First-principles data

- LaSO3Cl (P21/m): r²SCAN formation energy per atom -2.38 eV/atom
- ScPt2Si2 (I4/mmm, tetragonal): r²SCAN calculated density 10.12 g cm⁻³, average nearest-neighbour interatomic distance 2.483 Å, cell parameter a 4.013 Å, lattice parameter c 10.01 Å, mean distance d_avg of the 4 nearest atoms from the Pt site 2.435 Å
- SrSe2 (I4/mmm, tetragonal): PBEsol calculated density 4.710 g cm⁻³, average nearest-neighbour interatomic distance 2.829 Å, cell parameter a 5.693 Å, lattice parameter c 5.343 Å, mean distance d_avg of the 6 nearest atoms from the Sr site 3.144 Å
- NbRuRhPt (Pmmm): PBEsol incompressibility 294 GPa